Task: estimate the r2SCAN+rVV10 result for monoclinic GeLi₂PbTe₄ [Cm, monoclinic].
Answer: effective hole mass along a direction 4° from the a axis 1.1 m₀ and effective mass of holes in the plane normal to that direction 0.41 m₀

Task: estimate the r2SCAN+U result for orthorhombic manganese tungsten oxide MnWO₄ [Cmcm, orthorhombic].
Answer: hole effective mass along the c axis 10 m₀, b-axis hole mass m_h,b 10 m₀ and m*_h,a 20 m₀

Task: estimate the r2SCAN+rVV10 result for monoclinic rubidium bismuth uranium sulfide Rb₂Bi₂US₆ [C2/m, monoclinic].
Answer: m*_h,a 8.4 m₀

Q: What does r2SCAN+U give for tetragonal chromium hafnium fluoride CrHfF₆ [I4/mmm, tetragonal]?
A: The hole eff. mass (ab plane) is 16 m₀ and the hole effective mass along the c axis is 1.1 m₀.

Task: estimate the r²SCAN result for monoclinic barium rhodium sulfide BaRh₄S₈ [C2/m, monoclinic].
Answer: effective mass of holes at an angle of 2° to [101̄] 1.6 m₀, effective mass of holes at an angle of 21° to [101] 2.3 m₀ and b-axis hole mass m_h,b 2.7 m₀

Q: What does r2SCAN+U give for rhombohedral zinc vanadium oxide Zn₂V₃O₈ [R3̄m, rhombohedral]?
A: The hole eff. mass (ab plane) is 2.7 m₀.

Task: estimate the r²SCAN result for triclinic AgAs₃H₂O₉ [P1̄, triclinic].
Answer: effective mass of holes at an angle of 10° to [111̄] 7.9 m₀, effective mass of holes at an angle of 27° to [011] 15 m₀ and effective mass of holes at an angle of 19° to [101] 41 m₀

Task: estimate the r2SCAN+rVV10 result for C7H9NO2S [P1].
Answer: hole effective mass at 19° from the c axis 3.5 m₀, hole effective mass at 22 degrees from the direction perpendicular to the bc plane 7.0 m₀ and hole effective mass at 8° from the normal to the ac plane 31 m₀

Q: What does r2SCAN+rVV10 give for orthorhombic potassium thallium tin bromide KTl₂Sn₂Br₇ [Imm2, orthorhombic]?
A: The m*_h,a is 0.13 m₀.

Task: estimate the r2SCAN+U result for Li2FeO3 [C2].
Answer: b-axis hole mass m_h,b 4.2 m₀ and m*_h,a 6.8 m₀

Q: What does r²SCAN give for paraelectric hexagonal GaO₃Y?
A: The hole eff. mass (ab plane) is 1.6 m₀ and the hole effective mass along the c axis is 1.2 m₀.

Q: What does r2SCAN+U give for orthorhombic magnesium iron chromium oxide MgFeCrO₄ [Imma, orthorhombic]?
A: The hole effective mass along the c axis is 1.8 m₀, the b-axis hole mass m_h,b is 2.0 m₀ and the m*_h,a is 2.1 m₀.